Simulation summary

We ran transition-state theory on HSE06-D3(BJ)//r2SCAN+rVV10 (no better than guessing on published processes) on the initial uptake of PH3 with no inhibitor on H-passivated Ge(100)-2×1 surface (one H per dimer atom) relative to amorphous SiO2 with 4.1 OH groups per nm² (precursor at 10 Pa) (remark: r2SCAN+rVV10 missed its lab check on sticking probabilities; first steps on ideal surfaces, not a film's selectivity; one patch of a glass that a learned potential made; the limits are for a further step that takes 1 s or no time; the slab has a lower form; this approach missed its lab check on selectivity) and found that its lower bound on log10 of the ratio of the uptake rate on H-terminated Ge to that on SiO2 at 400 °C is 2.6, its lower bound on log10 of the ratio of the uptake rate on H-terminated Ge to that on SiO2 at 500 °C is 0.5, its lower bound on log10 of the ratio of the uptake rate on H-terminated Ge to that on SiO2 at 600 °C is 0.4, its upper bound on log₁₀[r_uptake(H-terminated Ge)/r_uptake(SiO2)] at T = 400 °C is 9.8, its upper bound on log₁₀[r_uptake(H-terminated Ge)/r_uptake(SiO2)] at T = 500 °C is 9.7 and its upper bound on log₁₀[r_uptake(H-terminated Ge)/r_uptake(SiO2)] at T = 600 °C is 8.7.